DFT results

| Crystal | Method | Result |
|---|---|---|
| Sn(100) on AlF3(10−10) (rhombohedral trifluoride structure) | r²SCAN+rVV10 | interface distance d_int 2.92 angstrom |
| P-4m2 CdZnTe2 (001) [zincblende (100)] on top of F-43m CdSe (100), coincidence cell 3 | r²SCAN+rVV10 | work of separation (WoS) 1.67 J/m2; minimum distance across the interface 2.48 angstrom; interface dipole energy -0.22 eV |
| Na/InGaP2 (110) contact | r2SCAN | areal energy density of the interface -0.54 J/m2 |
| Ia-3 Y2O3 (110) on top of F-43m GaP (110) | r²SCAN+rVV10 | work of interfacial separation 1.58 J/m2; minimum interfacial distance 1.90 angstrom; interface dipole potential -2.69 eV |